Within SCAN, Nb4SiCN2 in C2/m is found to have a DOS within ~0.2 eV of EF of 0.363 states/eV per atom.
orthorhombic Sn2CdAg5 in Pmm2 (uniaxial strain ∥ [100]: +2%) was studied in optB88-vdW, where its DOS within ~0.2 eV of EF equals 0.271 states/eV per atom.
Ti4HgPbC2 in P-6m2 (+1% biaxial strain in the (11-20) plane) was studied in revPBE, where its DOS within ~0.2 eV of EF equals 0.400 states/eV per atom.
tetragonal Bi2InTl in P4/mmm was studied in r2SCAN meta-GGA, where its DOS within ~0.2 eV of EF equals 0.486 states/eV per atom and its ⟨vF⟩ equals 8.994 10⁵ m/s.
tetragonal Co2IrRu in P4/mmm (at the lattice parameters of TaIrCo2) was studied in DFT (PBE), where its DOS within ~0.2 eV of EF equals 1.298 states/eV per atom, its ⟨vF⟩ equals 3.835 10⁵ m/s, its spin polarization near the Fermi level equals -7.48 % and its highest spin moment of any atom equals 0.946 μB.
hexagonal Pt2V3Re3 in P-6m2 was studied in DFT (PBEsol), where its DOS within ~0.2 eV of EF equals 1.184 states/eV per atom.
Within DFT (PBE), Nb2Ru3 in R-3m is found to have a DOS within ~0.2 eV of EF of 1.147 states/eV per atom.
Mg4PdZn in C2/m (-1% uniaxial strain along [010]) was studied in DFT (PBE), where its DOS within ~0.2 eV of EF equals 0.285 states/eV per atom.